At the HSE06 level, manganese on the boron site in zinc blende BN (charge +1, spin 1/2, about D2d symmetry, nucleus: B with 4 N at 1.56 to 1.57 Å, 3.62 Å from the atom with the most spin, mean of 4 alike) (remark: in a test radical the isotropic part was over 25% off the all-electron value) shows a ¹¹B isotropic HFCC of 0.14 MHz and a ¹¹B anisotropic hyperfine constant b (A∥ = a + 2b) of 0.58 MHz.